## monoclinic HfO2 (P21/c), interstitial Ag, charge +2, spin 1/2, about Ci symmetry, nucleus: O with 1 Ag at 2.07 Å and 3 Hf at 2.13 to 2.23 Å, 2.07 Å from the atom with the most spin, mean of 2 alike
r2SCAN on HSE06 geometries results
CQ(¹⁷O): -4.32 MHz
spin density integrated over the atom's Voronoi cell: 0.153 electrons

## the reaction CH3CCH* → CH3CC* + H* on Al/Cu-terminated η2-CuAl(001) (axes b < c < a)
rev-vdW-DF2 results
remark: not checked against measurements
reaction energy at infinite separation of the adsorbed species: 0.78 eV

## reaction AlI3* → AlI2* + I* on Al/Sc-terminated Al3Sc(111) precovered with 2.5 (MeCp) per nm², slab area 2.03 × 10⁻¹⁴ cm² per cell
r2SCAN+rVV10//rev-vdW-DF2 results
remark: the same calculation in rev-vdW-DF2 missed its lab check on clean surfaces' barriers; the surface itself rearranges; may include a further rebuilding of the surface
transition-state energy relative to the gas-phase reactant: -1.58 eV

## reaction Mo(C6H6)* → Mo(cyclo[CCHCHCHCHCH])* + H* on Mo/Si-terminated tetragonal MoSi2(110)
harmonic transition-state theory on optB88-vdW//rev-vdW-DF2 results
remark: the same calculation in rev-vdW-DF2 missed its lab check on barriers
log10(k1/s⁻¹), forward step, T = 200 °C: 1.7
log10(k1/s⁻¹), forward step, T = 300 °C: 3.6
log10(k1/s⁻¹), forward step, T = 400 °C: 4.9
log10(k_rev/s⁻¹) at 300 °C, per site at unit coverages: 7.3

## bare C54-TiSi2(001), N atom (bonded to 2 C and Ta) of intact adsorbed Ta(NtBu)(NEt2)3, coverage 0.64 per nm²
r2SCAN on r2SCAN+rVV10 geometries results
remark: the thin slab distorts; the surface is metastable, as it has a lower form; partly dissociated, with a bond stretched by over 18%; at best metastable, as a reacted form is lower; a bond of the surface opens
net Bader charge of the nitrogen atom in the ground state: -1.20 e

## an O vacancy with added F near the interface of Al2O3 on 4H-SiC(0001), 0.8 Å into the amorphous Al2O3 from interface 1, the Si face, (0001), of 4H-SiC against Al2O3
TASK results
remark: one site in one model; one charge is only metastable; includes a wider rearrangement of the stack; the same calculation in HSE06 missed its lab check
defect level (+1/-1) above EV of 4H-SiC: 3.07 eV

## reaction NiCp(NO)* → Ni(Cp)* + NO* on Al-terminated Ni2Al3(10-11)
r2SCAN+rVV10//rev-vdW-DF2 results
remark: the same calculation in rev-vdW-DF2 missed its lab check; it probably has a faster way to split; only an estimate, as no saddle converged; further bonds break past the saddle
forward barrier Ea,fwd, referenced to the adsorbed reactant: 0.38 eV
transition-state energy relative to the gas-phase reactant: -3.23 eV

## amorphous 3:2:1 indium-gallium-zinc oxide, Ga atom (neighbours O at 1.83, 1.84, 2.06 and 2.30 Å; H at 1.59 Å; nearest metal Zn at 3.00 Å; 1.59 Å from the defect) at an O vacancy holding one H (charge -1; as H on metal; the missing O was bonded to 2 In and 2 Ga; nearest metals Ga at 1.6 Å, In at 2.1 Å, Ga at 2.2 Å, In at 2.8 Å and Zn at 3.4 Å)
r²SCAN results
remark: not checked against measurements; a learned potential made the glass; it may ionize in a larger cell; metals trap two of the electrons, and in HSE06 such forms are almost never as stable as charge +1; without the cell's charged background, about 0.2 eV higher per unit of positive charge; with the core hole its sign may differ
Ga 1s BE shift (initial state only) vs. mean Ga BE of the defect-free film: -0.13 eV
initial-state chemical shift of the Ga 1s XPS binding energy from the same atom's defect-free value: -0.15 eV

## reaction Al(CH3)(Cp)* → Al(CH3)* + (Cp)* on Al/Cu-terminated θ-CuAl2(101)
harmonic transition-state theory on optB88-vdW//rev-vdW-DF2 results
remark: the same calculation in rev-vdW-DF2 missed its lab check on barriers
log10(k1/s⁻¹), forward step, T = 200 °C: 10.1
log10(k1/s⁻¹), forward step, T = 300 °C: 10.5
log10(k1/s⁻¹), forward step, T = 400 °C: 10.8
log10(k_rev/s⁻¹) at 300 °C, per site at unit coverages: 10.5

## amorphous gallium zinc oxide with an atomic Ga:Zn ratio of 2:1, Ga atom (bonded to 4 O; 3.43 Å from the defect) at interstitial H (charge -1; as H on metal; nearest metals Ga at 1.6 Å, Ga at 2.7 Å, Zn at 2.8 Å, Zn at 3.0 Å and Ga at 3.0 Å)
r²SCAN results
remark: not checked against measurements; a learned potential made the glass; usually not the lowest form at this charge; includes a lasting rearrangement of the glass; without the cell's charged background, about 0.2 eV higher per unit of positive charge; with the core hole its sign may differ
Ga 1s BE shift (initial state only) vs. mean Ga BE of the defect-free film: -0.36 eV
initial-state chemical shift of the Ga 1s XPS binding energy from the same atom's defect-free value: 0.00 eV

## ZrHfO4 (Pc, no. 7), lanthanum at the zirconium position adjacent to a missing oxygen atom, polar orthorhombic phase, alternating Hf/Zr (001) layers, charge state -1, O site coordinated by 2 Zr (2.04–2.16 Å) and 1 Hf (2.13 Å)
r²SCAN results
remark: such values missed their lab check
defect-induced change in the 1s binding energy of one oxygen atom 3.0 Å from the center of the defect (initial-state model, relative to the perfect crystal): -0.10 eV
defect-induced change in the 1s binding energy of one oxygen atom 3.1 Å from the center of the defect (initial-state model, relative to the perfect crystal): -0.48 eV
defect-induced change in the 1s binding energy of one oxygen atom 3.3 Å from the center of the defect (initial-state model, relative to the perfect crystal): -0.13 eV
O 1s binding energy shift from the defect-free crystal in the initial-state approximation, for one atom 3.4 Å from the defect centre (lower value of 2 site types at this distance): -0.34 eV
initial-state O 1s core-level shift (CLS, binding-energy scale) from pristine bulk for one atom in the shell 3.4 Å from the defect center, higher in value of the shell's 2 site classes: -0.04 eV
defect-induced change in the 1s binding energy of one oxygen atom 3.5 Å from the center of the defect (initial-state model, relative to the perfect crystal): -0.04 eV

## c-Si, substitutional zinc impurity adjacent to the cobalt interstitial, charge 0, spin 1/2, about Cs symmetry, nucleus: Si with 4 Si at 2.36 to 2.39 Å and 1 Co at 2.84 Å, 2.84 Å from the atom with the most spin
HSE06 results
remark: the ground state is unsure; may be spin-contaminated; the isotropic part lacks core polarization
Si-29 contact hyperfine constant: -19.2 MHz
axial component b of the ²⁹Si hyperfine tensor (A∥ = a + 2b): -1.12 MHz

## bare Si0.5Ge0.5(100), with buckled dimers (p(2×2)), C atom (bonded to O, and to Si of the surface) of intact adsorbed CO, coverage 0.82 per nm²
r2SCAN ΔSCF on r2SCAN+rVV10 geometries results
remark: not checked against measurements; one random arrangement of the alloy; less sure, as electrons probably drifted into a level that the hole pulls down
C 1s BE shift (reference: C attached to O in CO vapor): -4.76 eV
final-state effect on the C 1s core-electron binding energy shift from C bonded to O in gaseous CO: -6.24 eV

## amorphous SiO2 slab bearing 4.1 OH per square nanometer of surface, band of the C-C stretch of CH2 bonded to C and Si (mixed with the C-C stretch of CH3 bonded to C; rock of CH3 bonded to C; one mode per cell) at the reacting site after the step O-H* + O-Si(nPr)Cl2* → (O)2Si(nPr)Cl* + HCl (earlier: Si(nPr)Cl3 binds at O-H and loses Cl as HCl), computational cell 1.5 nm² in area
PBEsol results
remark: one small patch, and a learned potential made the glass; the product may have lower forms
average length of the stretching bonds: 1.531 Å

## Pca2₁ Hf0.5Zr0.5O2 with Mg on 6.25% and Nb on 12.5% of the cation sites, zero stress, single Hf13Zr13Nb4Mg2O64 SQS, single domain, axis 1 ∥ long axis, axis 3 ∥ P (fluorite reference)
r²SCAN results
remark: not checked against measurements
piezoelectric constant e33: -1.52 C/m2
piezoelectric constant e31: -2.73 C/m2
piezoelectric constant e32: -1.91 C/m2
piezoelectric constant e15: -0.38 C/m2
piezoelectric constant e24: 0.70 C/m2

## CoSi (P213), randomly placed interstitial O atoms, 6.2 per 100 lattice sites, begun with parallel moments, atoms at rest, averaged over directions, two spin channels in parallel
PBEsol + Kubo-Greenwood results
remark: not checked against measurements; spin mixing could raise it; unreliable and perhaps mostly an artifact, as the method gives even the perfect crystal a sizable resistivity; the host has few or slow carriers, so it may be off severalfold
ρ_res: 438 μΩ cm
residual electrical resistivity normalized by defect concentration: 70 μΩ cm per % of sites

## CuAu-type GaInAs2, silver at the gallium position, total magnetic moment 0 μB for q = 0 and 1 μB for q = -1
HISS results
remark: the spin is unsure; such values missed their lab check
emission FWHM at 0 K for electron capture in charge state 0: 0.10 eV
PL FWHM (0 K, hole capture, initial charge -1): 0.08 eV

## NH2 on an initially clean, non-crystalline Al2O3 surface, coverage 0.90 × 10¹⁴ cm⁻², molecular state
r2SCAN+rVV10 results
remark: one small patch, and a learned potential made the glass
length of the shortest adsorbate-to-surface N-Al bond: 1.89 Å
largest-magnitude change in N-H bond length on adsorption (signed): -0.012 Å

## heavily germanium-doped ZnO (P63mc, 2.78% of the zinc replaced, 1.2×10²¹ dopant atoms/cm³), neutral dopant in a 3m configuration, repeated periodically, cell clamped at the dopant-free r2SCAN lattice, SO coupling ignored
TASK on r2SCAN geometries results
remark: not checked against measurements; another form is close in energy, and other methods may prefer it
number of conduction electrons per impurity atom: 2

## Pca2₁ ZrO2 with Al on 6.25% and W on 3.12% of the cation sites, σ = 0, Zr29Al2WO64 SQS (one configuration), homogeneous P reversal through Pbcm, O anions traversing the metal planes
PBEsol results
remark: not checked against measurements
energy barrier for polarization reversal: 136.6 meV per formula unit
end-point energy difference of the switching path (final minus initial) at fixed dopant arrangement: 7.5 meV per formula unit
half the switched polarization along c: 78.7 μC/cm²

## NaCl-type CaO with 4 Sr substituted for Ca per 16 formula units, one quasi-random cell, stress-free, space group Fmm2
DD-PBE0 on r2SCAN+rVV10 geometries results
remark: not checked against measurements
calculated Eg: 5.92 eV

## H_i point defect near the interface of a-Al2O3 on a-Si3N4, amorphous Si3N4 layer, 2.3 Å away from interface 2, bonded to 1 nitrogen when the charge is +1, and to 1 aluminum and 1 silicon when it is -1
TASK results
remark: one site in one model; a metastable level in HSE06; the H stays a proton, with its electrons on the stack's own atoms; the same calculation in HSE06 missed its lab check
thermodynamic charge-state transition energy (+1/0) measured from the valence band top of amorphous Si3N4: 3.42 eV

## PdSi (Pnma), free-standing 0.17 nm thick (010) film, 1 atomic layer
r²SCAN results
remark: not checked against measurements; as cut, the layer is separate chains rather than a bonded sheet; partly reconstructed from the ideal cut
energy per atom relative to the bulk crystal at 0 K: 1.740 eV atom⁻¹
excess energy per unit nominal surface area at 0 K: 1.63 J/m²

## cubic Ir (Fm-3m, no. 225), (111) cleavage with Ca replacing Ir atoms at the fracture plane, Γ_Ca = 3.91 nm⁻² (1 per 4 primitive 2D cells), cell charge q = 0, cleaved between atomic planes spaced by 2.22 Å
r²SCAN results
remark: not checked against measurements
relaxed work of separation W_sep (both surfaces combined): 3.71 J/m²